Within r2SCAN molecular dynamics, the recoil ejection of Pt from the surface of bare Pt(100) (kick along the outward normal to the Pt atom, which has 8 Pt-Pt bonds to the surface and is outermost, 1.23 nm² cell at 0 K, one trajectory after a recoil of 7.418 eV) is found to have a m(Pt) within the atomic spheres at t = 21.64 fs of 0.00 μ_B, a m(Pt) within the atomic spheres at t = 39.55 fs of 0.00 μ_B, a m(Pt) within the atomic spheres at t = 63.12 fs of 0.00 μ_B, a m(Pt) within the atomic spheres at t = 85.58 fs of 0.58 μ_B, a m(Pt) within the atomic spheres at t = 118.26 fs of 0.87 μ_B and a m(Pt) within the atomic spheres at t = 160.26 fs of 0.98 μ_B.